gas-phase dissociative ionization e⁻ + Zr(NHMe)4 → Zr(NHMe)3 + NHMe⁺ (rearranged) + 2 e⁻; ωB97M-V//ωB97X-D3(BJ) (remark: not checked against measurements); thermodynamic threshold energy at 0 K: 9.89 eV
Cu substituting for Sc at the coincidence interface of Al3Sc(111) with Ti-terminated TiN(111), one solute atom per 0.87 nm², matched at 1:4 surface cells, rotated by 0°, TiN strained by -3.4% and -3.4%; r2SCAN (remark: this method missed its lab check; an idealized interface, with no sites tried inside the TiN; the conductor would break within itself first); free-surface minus interface segregation energy per solute atom (Rice-Wang, negative = embrittling), with the solute on the Al3Sc fracture surface: 0.67 eV; change in work of separation per unit area, solute on the Al3Sc fracture surface: 0.12 J/m2
BN on the mixed aluminum/scandium-terminated Al3Sc (111) surface; rev-vdW-DF2; shortest B-Al distance (adsorbate B, surface Al): 2.02 Å; shortest B-Sc distance (adsorbate B, surface Sc): 2.83 Å; shortest N-Al distance (adsorbate N, surface Al): 1.94 Å; shortest N-Sc distance (adsorbate N, surface Sc): 2.16 Å; r(B–N) within the adsorbate: 1.39 Å
amorphous oxide of Ga and Zn in the atomic ratio 1:5, H atom (neighbours Zn at 1.82 Å (which has 2 O), Zn at 1.83 Å (3 O), Zn at 1.86 Å (3 O); nearest O at 2.83 and 2.91 Å) at an O vacancy holding one H (charge 0; as H on metal; the missing O was bonded to 4 Zn; nearest metals Zn at 1.8 Å, Zn at 1.8 Å, Zn at 2.2 Å, Zn at 2.7 Å and Zn at 3.3 Å); HSE06 on r2SCAN geometries (remark: not checked against measurements; a learned potential made the glass; it may ionize in a larger cell; this form is never the stable one in HSE06); ¹H isotropic hyperfine coupling constant: 9.9 MHz; ¹H hyperfine interaction along the principal axis of weakest coupling: 8.4 MHz; intermediate-magnitude principal value of the ¹H hyperfine tensor: 8.7 MHz; ¹H hyperfine interaction along the principal axis of strongest coupling: 12.5 MHz
bare Ag(111) surface, ordered monolayer of the phosphonic acid C10H6F17O3P (R-PO(OH)2 → RPO3H* + ½ H2, R = 1H,1H,2H,2H-perfluorodecyl), 2.78 molecules per nm², 1 per cell; rev-vdW-DF2 (remark: this kind of calculation missed its lab check; such changes were mostly too negative); work function difference (coated minus uncoated): 0.92 eV
elementary step *Al(N(CH3)2)2 → *Al(N(CH3)2) + *N(CH3)2 over the Al–Ir-terminated IrAl (110) facet; rev-vdW-DF2; Al-N bond length in the transition state (breaking bond): 2.62 Å; imaginary frequency of the transition state (magnitude, rigid slab): 173 cm^-1; Bader charge on the adsorbate in the transition state (net): 0.62 e; zero-point energy correction to the forward activation energy: -0.06 eV
aqueous equilibrium [WO4]²⁻ + C2H4O2 + H2O ⇌ [WO2(C2H3O2)(OH)3]²⁻, ligand, in any protonation state: acetate; ωB97M-V/C-PCM//B3LYP-D4 with no outer waters (remark: not checked against measurements, and ωB97M-V/SMD's mean absolute error on binding constants is 8.1 log units); logarithmic equilibrium constant log K at 25 °C: 0.5
an adlayer of AlF on Ir(211), 1.09 nm² cell; RPBE//rev-vdW-DF2 (remark: not checked against measurements); mean adsorption energy per adsorbate at 16.4 per nm² (negative values mean binding): -2.75 eV